DFT results

SiO2 with an amorphous structure, reaction Si-O + H2 → Si-H + H-O of one molecule with one Si-O bond, at the bond with the lowest transition state found by PBE0-D3(BJ) on r2SCAN+rVV10 geometries (remark: barely checked against measurements; a learned potential made the glass; probably about 0.2 eV too low, to judge by coupled cluster on molecules) -> reaction barrier measured from the molecule's most stable state beside the bond 1.87 eV
clean Si(001) 2×1 surface, four-dimer cell, reaction SiHCl3(g) → SiHCl2* + Cl* (dissociative adsorption; the two halves go to the two atoms of one dimer) at whichever two nearby dimer atoms give the lowest path (bare Si and bare Si), 1.18 nm² cell by r2SCAN+rVV10 (remark: this method missed its lab check on barriers) -> forward reaction barrier from the adsorbed state 0.14 eV, transition state energy with respect to the isolated reactants -0.26 eV, reverse barrier 2.19 eV, overall reaction barrier, maximum energy rise from any state to a subsequent state 0.14 eV